DFT results

[DFT (PBEsol)] Ga3NO3 in P63/m, +1% biaxial strain in the (0001) plane: lattice constant a = 8.324 Å, cell length c = 3.089 Å, crystallographic density D_x = 4.859 g/cm^3, mean nearest-neighbour (NN) spacing = 1.862 Å, smallest first-neighbour distance of gallium = 1.838 Å, largest Ga–ligand distance in the first coordination shell = 1.903 Å